DFT results

With GW (G₀W₀@r2SCAN), we obtain for GaBr2 (gallium bromide) in #12 a theoretical Eg^dir of 4.593 eV and a median optical excitation energy of 9.155 eV.
With r2SCAN+rVV10, we obtain for YGaAl2N4 (yttrium gallium aluminum nitride) in #12 a theoretical Eg^dir of 2.473 eV.
Calculations on Mn2LaSiN in #63 ([100] axis strained uniaxially by +1.5%) with DFT-HSE06 (remark: doubtful: the k-points may have missed a band edge, or a crossing of bands) yield a theoretical Eg^dir of 0.232 eV.
Calculations on ordered Si0.5Sn0.5 in #164 ([11-20] axis strained uniaxially by -2%) with DFT-HSE06 (remark: doubtful) yield a theoretical Eg^dir of 0.885 eV.
With DFT-HSE06, we obtain for RbMgSb (rubidium magnesium antimonide) in #129 a theoretical Eg^dir of 1.693 eV, a Hill shear modulus of 14.24 GPa, a modulus of elasticity (Hill average) of 35.05 GPa, a C11 of 52.81 GPa, a C12 of 7.81 GPa and a C13 of 12.47 GPa.
Calculations on Ca3SnF2 (calcium tin fluoride) in #63 (at p = 1 GPa) with revTPSS yield a theoretical Eg^dir of 1.092 eV.
With PBEsol0, we obtain for P2TeSeS in #12 a theoretical Eg^dir of 1.576 eV.
Calculations on NaIn3As2Se2 in P-4m2 (on the lattice of CuIn3As2Se2) with DFT-PBEsol yield a theoretical Eg^dir of 0.539 eV.
Calculations on Cs3SeO4F in #140 with CAM-B3LYP yield a theoretical Eg^dir of 9.291 eV.
With rev-vdW-DF2, we obtain for LaHBrI in #164 a theoretical Eg^dir of 3.112 eV.
Calculations on ordered PbCdS1.5Te0.5 in #99 with DFT-HSE06 yield a theoretical Eg^dir of 1.165 eV.
With HSE06@PBE, we obtain for ordered GeS0.5Te0.5 in #160 ((0001) in-plane biaxial strain of -1.5%) a theoretical Eg^dir of 0.559 eV.